First-principles data

formula & symmetry & system & theory & result & experimental value \\
\hline
calomel (HgCl) & - & - & GW (G0W0@PBE) & computed VBM–CBM gap 3.75 eV & band gap 3.5 eV \\
Ta$_2$O$_5$ & I4/mmm & - & PBE & energy per atom referenced to the Cmmm structure 113.3 meV/atom & - \\
Bi$_2$RuFeO$_6$ & R3 & +2% biaxial strain in the (0001) plane & PBEsol & total magnetic moment per atom 0.38 μ_B/atom & - \\
MnFe$_2$NiB$_2$ & Cmm2 & - & PBEsol & mean density of states in a window of roughly ±0.4 eV centred on E$_F$ 0.869 states/eV per atom; spin polarization P close to the Fermi level 0.45 %; largest atomic spin magnetic moment 1.615 μ_B & - \\
HfNi6Ge3Si3 & P-6m2 & -0.75% biaxial strain in the (0001) plane & PBEsol & cell volume per atom 12.4 A^3/atom & - \\
CoIrNiSi6 & P3m1 & - & r2SCAN & mean density of states in a window of roughly ±0.2 eV centred on E$_F$ 0.225 states/eV per atom & - \\
Li$_2$TaNbO$_6$ & R3 & - & LDA & cell volume per atom 10.2 A^3/atom & - \\
CdTa$_2$O$_6$ & C2/m & - & PBEsol & E$_f$ -2.53 eV atom⁻¹ & - \\